Computed values

## amorphous InGaZnO4 (a-InGaZnO4), O atom (neighbours Zn at 1.87 Å (which has 4 O), Zn at 1.87 Å (3 O), In at 2.05 Å (5 O); 2.54 Å from the defect) at an O vacancy (charge +2; the missing O was bonded to 1 In, 1 Ga and 1 Zn; nearest metals In at 2.1 Å, Zn at 2.2 Å, Ga at 2.4 Å, Zn at 2.9 Å and Zn at 3.0 Å)
r2SCAN with a full core hole results
remark: such values missed their lab check; a learned potential made the glass
O K-edge absorption onset shift relative to the same atom without the defect: -0.06 eV
change in oxygen K-edge X-ray absorption centroid energy from that of the same atom without the defect: 0.00 eV